Fe₂Sr₂OS₂F₂ (space group I4/mmm), ferromagnetically ordered
functional: PBE
formation energy: -2.05 eV per atom

GaB3N2P2 (space group Pmm2)
functional: PBE+D3(BJ)
formation energy: -0.06 eV per atom

YGe₂SbTe₅ (space group P3m1)
functional: r2SCAN
remark: doubtful: it includes the strain energy of another functional's geometry
formation energy: -0.48 eV per atom

TaKS₃ (space group R3c)
functional: PBE
formation energy: -1.02 eV per atom

SnMg₅CaGeO₂ (space group Amm2)
functional: optB88-vdW
formation energy: -1.36 eV per atom

Ga₃InO₆ (space group R32)
functional: PBE
formation energy: -1.70 eV per atom

GeSiO₄ (space group P6̄m2)
functional: RPBE
remark: doubtful: it includes the strain energy of another functional's geometry
formation energy: -1.88 eV per atom

sodium niobium oxide (NaNbO₃) (space group R3m)
functional: WC
remark: doubtful: it includes the strain energy of another functional's geometry
formation energy: -2.53 eV per atom
expt.: NaNbO3 (Pbcm): formation enthalpy = -1315.9 kJ/mol (298 K)

MoW₃S₅Se₃ (space group Pm)
functional: MACE-MPA-0 (machine-learned potential)
remark: doubtful: it includes the strain energy of another functional's geometry
formation energy: -0.70 eV per atom

MgCaNH (space group I4₁md)
functional: PET-OMAD-S+D3(BJ) (machine-learned potential)
formation energy: -0.79 eV per atom

Ni₂Ir₃Ge₂Si₃ (space group Cmmm)
functional: PBE+D3(BJ)
formation energy: -0.34 eV per atom

Si₅C₃Ge₂ (space group R3m)
functional: PET-OMAD-S (machine-learned potential)
formation energy: 0.23 eV per atom